First-principles data

[r²SCAN] Sc-Zr-Au compound ScZrAu4 (P4/mmm): mean interband ε2 from 800 to 2500 nm = 16